Simulation summary

aluminium oxide (space group #167), (011̄2) cleavage with Ca replacing Al atoms at the fracture plane, corundum-type structure, 2.05 Ca per nm² or 1 per 2 primitive cells of the plane, neutral cell, cut between atomic planes 1.35 Å apart, with O outermost on both sides by PBEsol on rescaled r2SCAN geometries (remark: not checked against measurements; may depend on the slab's thickness) => change in relaxed ideal work of fracture per Ca atom (energy at the new surface minus that in the bulk, negative if embrittling) -2.77 eV, relaxed (W_sep − W_sep,pure)/W_sep,pure -24.6 %, relaxed W_sep (total for the two surfaces) 2.77 J/m2